DFT results

[DFT-PBEsol] BiScO₃ (space group R3m): E_form = -2.35 eV atom⁻¹